Within r2SCAN, Ga1 Mn1 Zn11 (space group Cm) (remark: doubtful: the cell and its end members may not have kept one structure) is found to have an energy of mixing from MnGa12 and MnZn12 in the Im-3 structure of -11.57 meV/atom.